Computed values

According to r2SCAN, CuScSi2O6 (R32) has a density of 5.080 g/cm³, a mean distance to the nearest neighbour of 1.845 Å, a lattice constant a of 4.932 Å, a lattice constant c of 12.13 Å and a mean distance from the Sc site to its 3 nearest neighbours of 2.044 Å.